DFT results

Formula	Space group	System	Method	Remark	Average volume per atom [Å3/atom]
Ga3In2P2As3	Imm2	-1% biaxial strain in the (001) plane	DFT-PBEsol	-	23.4
Au3Ag3Fr2S4	P-1	-	PET-MAD-S 1.6 (machine-learned potential)	doubtful: it relaxed to a cell whose proportions differ from the given one's by over 8%	31.1
GaInNb4C2	P-6m2	-	BEEF-vdW	-	15.3
SnGe5S2Te4	Cm	-	DFT-r2SCAN	-	26.8
Pd2Ta3	I4/mmm	-	EAM (force field)	-	17.3
HfMnH6	R-3m	-	DFT-HSE06	-	6.5
YAgS2	I4_1/amd	-	OFR2	-	21.2
Ga4P3Sb	Amm2	-	PET-OMat-S+D3(BJ) (machine-learned potential)	-	22.2